Calculated properties

- Ca3Ag2Ge4 (C2/m), Ga substituting for Ge (3-fold site), 1 in 12: optB88-vdW density of states within about 0.4 eV of the Fermi energy 0.385 states/eV per atom
- CaNb2Ru3 (P4/mmm): HSE06 B0 149 GPa
- Mn3CoIr2Si6 (C2/m): MACE-MPA-0 (machine-learned potential) ΔEf -0.42 eV per atom
- As2 Ba1 Li4 (R-3m, No. 166), Te_As defect, sublattice concentration 1/14: PBEsol substitutional energy -0.38 eV